HfSnO4 [C2/c] by DFT-PBEsol -> E_f -2.59 eV atom⁻¹
In2OTe2 [I4_1md, No. 109] by DFT-r2SCAN -> E_f -0.61 eV atom⁻¹
Pt4NbV3 [I4/mmm, No. 139] by DFT-PBEsol (remark: without LO-TO splitting) -> ω_max(Γ) 271 1/cm
GaAlBP3 [P3m1, No. 156] by DFT-PBEsol -> vt (polycrystal) 4.334 km/s, Debye temperature from elastic wave velocities 553.7 K
InAl3As2Sb2 [Pm] by LMBJ -> conduction-band effective mass 0.22 m_0
Ta5Mn [P4/mmm, No. 123] by DFT-PBEsol -> B0 221 GPa
SrBaAgBi [F-43m] by DFT-r2SCAN (remark: doubtful: the gap is so narrow that the bands may be inverted) -> conduction-band effective mass 0.14 m_0
Zr2PdCu2 [I4/mmm] by DFT-PBEsol -> elastic constant C33 182.0 GPa, elastic constant C44 59.18 GPa, VRH Poisson's ratio 0.409
TaCoGe [P6_3mc, No. 186] by DFT-r2SCAN -> mean atomic volume 14.4 Å^3/atom
Pd2InGa [P4/mmm, No. 123] by r²SCAN-L -> mean atomic volume 16.4 Å^3/atom
La4Ag2O [I4/mmm, No. 139] by WC -> mean atomic volume 26.6 Å^3/atom
Li2LaLuTe4 [P2/m] by DFT-HSE06 -> calculated bandgap 1.69 eV